Simulation summary

* Zr2SiGeO8 in #119: r2SCAN meta-GGA bulk modulus 219 GPa
* ScCuIn in P63/mmc: SevenNet-l3i5 (machine-learned potential) bulk modulus 82 GPa
* Mo2W5Nb in #139: PET-OMAD-S (machine-learned potential) bulk modulus 268 GPa
* SnLa2Se4 in #12: GGA-PBEsol bulk modulus 38 GPa
* TiBaAs2 in #194: PET-OMat-S (machine-learned potential) bulk modulus 61 GPa
* YInSc3N5 in #160: PET-OMAD-S (machine-learned potential) bulk modulus 184 GPa
* Ti4Si3Pt in #65: GGA-PBEsol (remark: doubtful: it relaxed to a cell whose proportions differ from the given one's by over 8%) bulk modulus 170 GPa
* Sb2SSe2 in #58: GGA-PBEsol bulk modulus 41 GPa
* BiMgLi in #186: GGA-PBEsol bulk modulus 30 GPa
* RuOsSrO6 in #149: DFT-LDA bulk modulus 109 GPa
* Cu2LiSi in #225, under an applied pressure of 10 GPa: PET-OMAD-S (machine-learned potential) bulk modulus 153 GPa
* MoTa2ZrB4 in #25: GGA-PBEsol bulk modulus 271 GPa